crystal & space group & case & functional & remark & top optical phonon [cm⁻¹] \\
\hline
orthorhombic Cs2TiSe3 & Cmcm & +1% biaxial strain in the (010) plane & PET-MAD-S 1.6 (machine-learned potential) & without LO-TO splitting & 350 \\
hexagonal HfPdNiAl & P63mc & - & MACE-MPA-0 (machine-learned potential) & without LO-TO splitting & 319 \\